First-principles data

monoclinic SmMoO4Cl [C2/m] by DFT-r2SCAN -> nearest neighbours (Mo–O) 1.74 Å, nearest neighbours (Sm–O) 2.36 Å, nearest neighbours (Sm–Cl) 2.76 Å